Computed values

Formula	Case	Functional	Remark	Computed band gap Eg (counting any defect levels) [eV]
Zn:Hf0.5Zr0.5O2 in the antipolar Pbca phase, 3.12 cation% Zn, with compensating V_O on 1.56% of O sites	clamped to the polar phase's (001) plane at +2% biaxial strain, in its own lowest orientation, one quasi-random Zr16Hf15ZnO63 cell	r²SCAN	not checked against measurements	4.22
tetragonal (P42/nmc) Hf0.25Zr0.75O2:Sr with Sr at a cation-site fraction of 3.12% and compensating V_O at an O-site fraction of 1.56%	stress-free, one quasi-random Zr24Hf7SrO63 cell	HSE06 on r2SCAN+rVV10 geometries	not checked against measurements	5.64